Task: estimate the r²SCAN on r²SCAN+rVV10 geometries result for an F atom (in BF2; bonded to B; one of 2 alike) of reacted BF3 (split into BF2 (on Ge) and F (on Si)) on clean Si0.5Ge0.5(100)-p(2×2) with buckled dimers (coverage 0.82 per nm²) (remark: one random arrangement of the alloy; other products may be lower).
Answer: net Bader charge of the fluorine atom in the ground state -0.83 e, Bader atomic charge q(F) in the core-hole final state, hole charge counted -0.03 e and screening electrons gained by the adsorbate with the core hole (Bader count, which overstates charge transfer) 0.51

Task: estimate the DFT (PBEsol) result for the band of the bend of OH bonded to Si (mixed with the Si-O stretch of OH bonded to Si; motion of the slab's own bonds; the lower in wavenumber of 2 such; one mode per cell) at the reacting site before the step O-SiMe3* + AlMe3 → O-AlMe2* + SiMe4 (earlier: SiMe3(NMe2) binds at O-H and loses NMe2 as HNMe2) on hydroxylated (101) face of α-cristobalite SiO2 with 4.9 OH nm⁻² present as single silanols (1.6 nm² cell) (remark: such values missed their lab check in r2SCAN+rVV10).
Answer: harmonic frequency ω 874 1/cm

Task: estimate the HSE06 on r²SCAN geometries result for a Ga atom (bonded to 4 O; 3.47 Å from the defect) at interstitial H (charge -1; as a hydroxyl; nearest metals Zn at 2.2 Å, Zn at 2.4 Å, Ga at 2.4 Å, Zn at 2.7 Å and Zn at 2.8 Å) in In-Ga-Zn oxide (amorphous, 1:3:6 metal atomic ratio) (remark: such values missed their lab check; a learned potential made the glass; metals trap two of the electrons, and in HSE06 such forms are almost never as stable as charge +1; includes a lasting rearrangement of the glass).
Answer: NQCC C_Q for Ga-71 16.5 MHz

Task: estimate the rev-vdW-DF2 result for the reaction TiCl4* → TiCl3* + Cl* on Al-terminated γ-TiAl(110) precovered with 6.6 C2H5 per nm² (1.37 nm² cell) (remark: the saddle has no imaginary mode on a rigid slab; the surface itself rearranges; the layer rearranges into a higher form than its reference, and a lower one may exist; may include a further rebuilding of the surface).
Answer: Ti-Cl separation at the saddle point for the dissociating bond 4.39 Å, Q_ads^TS (Bader, net) -0.92 e and zero-point energy contribution to the forward activation barrier -0.02 eV

Q: What does r²SCAN+rVV10 give for tetragonal SrTiO3(001) with TiO2 termination, initially bare, after uptake of 14.9 HCl/nm² (1.21 nm² cell) (remark: a rebuilt layer, which a real surface needn't reach)?
A: The E_vac(modified) − E_vac(unmodified), each relative to the potential deep in the slab is 2.45 eV.

Task: estimate the DFT (PBEsol) result for the band of the umbrella of CH3 bonded to Si (2 modes per cell) at the reacting site after the step O-H* + O-SiMe2(NMe2)* → (O)2SiMe2* + HNMe2 (earlier: SiMe2(NMe2)2 binds at O-H and loses NMe2 as HNMe2) on hydroxylated α-Al2O3(0001), with 15.3 bridging OH per nm² (1.4 nm² cell) (remark: such values missed their lab check in r2SCAN+rVV10; the product may have lower forms).
Answer: intensity-weighted centroid of the harmonic frequencies 1200 1/cm

Q: What does HISS give for a Si dangling bond (backed by two Si and one O) with added NH2 near the interface of SiO2 on Si0.75Ge0.25(001) strained to Si (0.8 Å into the Si0.75Ge0.25 from interface 2) (remark: one site in one model; the site was built around H, so may be tight; a lower structure may be missing; its depth differs with its charge; not checked against measurements)?
A: The binding energy (positive if bound) relative to a free NH2 radical, charge 0 before and after is 3.10 eV, the energy released on binding a free NH2 radical, EF at the VBM of Si0.75Ge0.25 is 2.67 eV, the energy to remove the bound NH2 as a free radical, with EF at mid-gap of Si0.75Ge0.25 is 3.10 eV and the Eb(NH2) relative to the isolated NH2 radical, Eb > 0 if bound, EF = EC of Si0.75Ge0.25 is 3.10 eV.

Q: What does RPBE give for Pd at the Σ9 (111)/(-1-15)[1-10] asymmetric tilt grain boundary in fcc Cu (one solute atom per 1.00 nm²) (remark: only its sign in r2SCAN was checked against measurements)?
A: The Rice-Wang strengthening energy per solute atom (positive = strengthening, negative = embrittling), solute in its most stable site on either fracture surface is 0.02 eV.

Q: What does DFT (r2SCAN) give for In on Ga's site next to Li on Ga's site in wurtzite GaN (space group P63mc) (charge -2, atom: N with 2 Ga at 1.87 Å, 1 Li at 2.00 Å and 1 In at 2.06 Å, 2.0 Å from the defect)?
A: The net Bader charge on N in the ground state is -1.62 e and the Bader charge difference Δq of N (defective minus pristine crystal) is -0.01 e.

Q: What does DD-r²SCAN + one-dimensional multiphonon theory with HSE06 coupling give for a substitutional Se atom in C (space group Fd-3m) (net spin 1 μB at charge -1 and 0 μB at charge -2, in a metastable form at charge -1) (remark: such values missed their lab check badly, and real capture can be far faster)?
A: The electron capture cross-section σn at 300 K via direct multiphonon emission, defect charge q = -1 before capture is 9.4e-18 cm².

Q: What does RPBE//rev-vdW-DF2 give for the reaction MoO2Br2* → MoOBr2* + O* on Si-terminated tetragonal MoSi2(112) precovered with 4.0 N(CH3)2 per nm² (1.24 nm² cell) (remark: the surface itself rearranges; the reactant is unbound in this method, so this means little)?
A: The forward barrier Ea,fwd, referenced to the adsorbed reactant is 0.31 eV.

Task: estimate the hybrid DFT (HSE06) result for a substitutional S atom neighboring a substitutional Bi atom in diamond cubic Si (in its lowest form at each charge).
Answer: min eig(Pij), elastic dipole tensor, q = +1, EF − E_VBM = 0 (positive for expansion) 3.6 eV, second-largest principal value of the elastic dipole tensor Pij at q = +1 with the Fermi level at the valence band edge (positive sign for expansion) 3.6 eV and maximum principal elastic dipole, charge +1, EF − E_VBM = 0 (positive for expansion) 16.2 eV

Q: What does HSE06 on r²SCAN geometries give for an O atom (bonded to 4 Zn; 2.80 Å from the defect) at interstitial H (charge -1; as H on metal; nearest metals Zn at 1.7 Å, Zn at 1.8 Å, Zn at 2.4 Å, Zn at 3.0 Å and Zn at 3.3 Å) in In-Zn-O in the amorphous phase (In:Zn at. ratio 1:3) (remark: such values missed their lab check; a learned potential made the glass; it may ionize in a larger cell; usually not the lowest form at this charge)?
A: The electric quadrupole coupling constant C_Q of the O-17 nucleus is -2.90 MHz.

Q: What does transition-state theory on r²SCAN+rVV10 give for one He atom in amorphous LaAlO3 (at one cell's bottleneck, in a ring of 2 Al, 2 La and 4 O atoms, centred 1.83 Å from the nearest atom of the undisturbed glass, closest contact He to O 2.09 Å) (remark: not checked against measurements; a learned potential made the glass; the top is approximate, as no saddle converged; uncertain by an order of magnitude or more; a real film may be far more permeable)?
A: The log10(P in mol/m/s/Pa) for the given cell, dilute-gas regime, 25 °C is -38.0, the log10(P in mol/m/s/Pa) for the given cell, dilute-gas regime, 200 °C is -29.0 and the log10(P in mol/m/s/Pa) for the given cell, dilute-gas regime, 400 °C is -24.4.

Task: estimate the DD-r²SCAN result for La at the Zr position in monoclinic ZrO2 (net spin 2 μB at charge +1 and 1 μB at charge 0) (remark: the same atoms are lower as another defect; the host itself traps this carrier about as well).
Answer: transition level ε(0/+1) measured from the VBM 0.75 eV and transition level ε(0/+1) measured down from the CBM 5.26 eV

Task: estimate the LAK on r²SCAN geometries result for an O atom (bonded to 2 In and 2 Zn at 1.91 to 2.42 Å) in In-Zn-O in the amorphous phase (In:Zn at. ratio 1:1) (defect-free, quenched sample 7) (remark: such values missed their lab check; a learned potential made the glass).
Answer: electric quadrupole coupling constant C_Q of the O-17 nucleus 2.47 MHz

Task: estimate the DD-RSH-CAM result for Li at the Al position in ordered In0.125Al0.875N (space group Cm) (an ordered alloy, on the 2a site with 4 N neighbours at a mean 1.91 Å) (remark: a lower state may be missing).
Answer: transition level ε(−1/0) measured from the VBM 1.51 eV, transition level ε(−1/0) measured down from the CBM 3.71 eV, transition level ε(−2/−1) measured from the VBM 2.27 eV and transition level ε(−2/−1) measured down from the CBM 2.94 eV

Q: What does hybrid DFT (HSE06) give for a Ga dangling bond (backed by three N) with Si in place of the Ga near the interface of Si3N4 on the polar faces of Al0.25Ga0.75N (0.6 Å into the Al0.25Ga0.75N from interface 1, the metal face, (0001), of Al0.25Ga0.75N against Si3N4) (remark: one site in one model)?
A: The net spin moment of the cell at charge 0 is 0.00 Bohr magnetons, the shortest bond length of the Si atom, to N, charge state 0 is 1.870 Å and the IAO charge of the Si atom, charge state 0 is 0.77 e.

Q: What does r²SCAN+rVV10 give for Pt(MeCp)Me3 adsorbed on fluorinated rutile SnO2(110), with 4.7 terminal F and 4.7 bridging F per nm² (coverage 0.78 per nm², intact) (remark: not checked against measurements; the gap nearly closes, so it's sensitive to the cell and method; depends on the slab's thickness)?
A: The adsorption energy E_ads (negative = exothermic) is -1.23 eV.

Q: What does DFT (r2SCAN) give for the Cl-O pair (Cl on Mo's site and interstitial O) in Mo (space group Im-3m) (108-site supercell, 2.36 Å apart, sharing no host neighbours, O beside 5 Mo) (remark: not checked against measurements; the interaction reaches far, so further shells and periodic images may matter)?
A: The binding energy Eb (positive values indicate an attractive interaction) is 2.047 eV.

Q: What does DFT (r2SCAN) give for a Ga atom (bonded to 4 O; to 5 O without the defect; 2.50 Å from the defect) at an O vacancy holding one H (charge +1; as H on metal; the missing O was bonded to 3 Ga; nearest metals Ga at 1.8 Å, Ga at 1.9 Å, Ga at 2.5 Å, Zn at 3.4 Å and Zn at 3.6 Å) in Ga-Zn-O in the amorphous phase (Ga:Zn at. ratio 1:2) (remark: not checked against measurements; a learned potential made the glass; includes a lasting rearrangement of the glass; without the cell's charged background, about 0.2 eV higher per unit of positive charge; with the core hole its sign may differ)?
A: The Ga 1s binding energy shift without final-state effects, relative to the Ga average in the defect-free film is 0.26 eV and the initial-state ΔBE(Ga 1s) vs. the same atom without the defect is -0.18 eV.

Task: estimate the rev-vdW-DF2 result for Ir(cyclo[CCHCHCHCH])(CO)2 on Ir(100) (remark: an adsorbate's ring lies on the surface, and has nearly left its metal).
Answer: shortest bond between an Ir atom of the adsorbate and an Ir atom of the surface 2.63 Å, d(C_ads–Ir_surf), shortest 2.02 Å, longest Ir-C bond length in the adsorbate 2.15 Å, longest C-C bond length in the adsorbate 1.52 Å and longest C-O bond length in the adsorbate 1.18 Å

Task: estimate the HISS result for an O vacancy with added H near the interface of SiO2 on Si(001) (0.3 Å into the Si from interface 1) (remark: one site in one model; shallow levels aren't counted; its depth differs with its charge).
Answer: stable charge state q for EF = EV (Si) 1 e and stable charge state with the Fermi level at the conduction band minimum of Si -1 e

Task: estimate the ωB97M-V//ωB97X-D3(BJ) result for the gas-phase dissociative electron attachment e⁻ + MgCp(NEt2) → MgCp⁻ + NEt2 (remark: not checked against measurements).
Answer: thermochemical threshold at 0 K 2.05 eV

Q: What does PBEsol ΔSCF on r²SCAN+rVV10 geometries give for a C atom (bonded to H and 2 C) of intact adsorbed hexafluoroacetylacetone (enol) on aminated (001)-oriented monoclinic HfO2 with surface densities of 3.8 nm⁻² for bridging NH2 and 3.8 nm⁻² for bridging OH (coverage 0.95 per nm²) (remark: its lab check passed, but had no case like this; the surface is metastable, as it has a lower form; at best metastable, as a reacted form is lower; a bond of the surface opens)?
A: The binding energy Eb of the carbon 1s level with respect to the vacuum level of the surface without adsorbates (calibrated to one measured line) is 289.05 eV.

Q: What does DFT (r2SCAN) give for interstitial Ni at the Ga core of the Frank partial of vacancy type in GaAs (space group F-43m) (Burgers vector 1/3⟨111⟩, line along ⟨110⟩, fault plane (111), lowest core structure found, one defect per 16.0 Å of line) (remark: this method missed its lab check in Si; includes the potential of a charged line, which depends on the cell)?
A: The segregation energy from the bulk (charge state 0) to the dislocation core (charge state +1), Fermi level at mid-gap, sign chosen so that positive means attraction is 0.80 eV and the defect–dislocation interaction energy at defect charge q = +1, with attraction counted as positive is 1.11 eV.

Q: What does DLPNO-CCSD(T)/CBS//B3LYP-D4 plus ωB97M-V/SMD solvation give for Si–N bond cleavage by aqueous HF2⁻ in the silicon nitride cluster model Si(NH2)2(OH)-NHSiH3 (1 further explicit water, etchant at 1 mol/L, an alternative to the lowest path found, associative path) (remark: this method missed its lab check; with so few waters the barrier may be far off; ωB97M-V's Si-N barriers are far below those from measured etch rates)?
A: The Gibbs free energy barrier at 25 °C (largest rise from the reactants or any preceding minimum) is 75.5 kJ/mol.

Q: What does HSE06 on r²SCAN geometries give for an O atom (bonded to 4 Zn; 3.56 Å from the defect) at an O vacancy with one H 2.6 Å away (charge +1; as H on metal; the missing O was bonded to 1 In and 3 Zn; the metals nearest to the vacant site are Zn at 2.4 Å, Zn at 2.6 Å, Zn at 2.7 Å, In at 2.9 Å and Zn at 3.1 Å) in In-Zn-O in the amorphous phase (In:Zn at. ratio 1:5) (remark: such values missed their lab check; a learned potential made the glass; includes a lasting rearrangement of the glass)?
A: The electric quadrupole coupling constant C_Q of the O-17 nucleus is 1.49 MHz.

Task: estimate the optB88-vdW//rev-vdW-DF2 result for the reaction HCOOH* → CHOH* + O* on Ru(0001) precovered with 2.5 acac per nm² (1.59 nm² cell, acac: acetylacetonate) (remark: the same calculation in rev-vdW-DF2 missed its lab check on clean surfaces' barriers; any barrier to entering the layer is left out).
Answer: ETS − E(gas-phase reactant) -0.05 eV

Task: estimate the DFT (r2SCAN) result for a V_O defect in the vicinity of the interface between HfO2/SiO2 and Si0.75Ge0.25(001) coherently strained to Si (1.2 Å into the amorphous SiO2 from interface 1, the upper (001) face of Si0.75Ge0.25 against SiO2, total charge 0, reaction: Si-Si + H2O → Si-OH + H-Si) (remark: one path at one site in one model; may include a change elsewhere in the stack; only H's modes are counted, with one too many at the saddle; not checked against measurements).
Answer: zero-point energy correction to the forward activation energy, with hydrogen -0.045 eV, ZPE correction to the forward barrier (D) -0.032 eV, zero-point energy correction to the reverse barrier for hydrogen 0.051 eV, zero-point energy correction to the reverse barrier for deuterium 0.036 eV, ZPE correction to ΔE_rxn with ordinary hydrogen (protium) -0.096 eV and zero-point energy correction to the reaction energy, with deuterium -0.068 eV

Task: estimate the DFT (PBEsol) result for interstitial Ni (Ni(i)) diffusion in Cu2O (space group Pn-3m) (path: the lowest for long-range travel, charge 0) (remark: a rival form or path lies close; not checked against measurements).
Answer: migration volume ΔVm = ∂Em/∂P 0.0 Å³, strain derivative of the migration barrier for biaxial strain in the (001) plane (tensile positive), minimum over orientations -17 meV/%, biaxial strain sensitivity of the activation energy for migration, (001) plane, tension positive, signed maximum over orientations 13 meV/%, min. dE_m/dε over orientations (uniaxial stress ∥ [110], tensile ε > 0) -45 meV/% and highest change in migration barrier per unit tensile strain over all orientations, uniaxial stress along [110] 40 meV/%

Q: What does r²SCAN+rVV10 on r²SCAN geometries give for a single Mo atom inserted into an amorphous SiCN:H network with 21 at.% H (charge 0, mean over cells' lowest sites) (remark: not checked against measurements; the glass is a bond-switching model; the guest binds to a flaw of the glass in some cells; the glass settled further in some cells)?
A: The E_sol (ref. bulk Mo) is 0.25 eV and the insertion energy relative to an isolated Mo atom is -5.74 eV.